DFT results

r2SCAN+D3(BJ) run on Ge1 In2 O6 Zn1 (P-3m1) finished: formation energy = -1.45 eV/atom
r2SCAN run on Cl7 K3 Si1 (P4/mbm) finished: formation energy = -1.77 eV/atom
HSE06 run on Al6 Pt1 Rh5 (Cmmm) finished: formation energy = -1.30 eV/atom
SCAN run on Sb4 Sc2 Zn1 (P-4m2) (remark: doubtful: it includes the strain energy of another functional's geometry) finished: formation energy = -0.54 eV/atom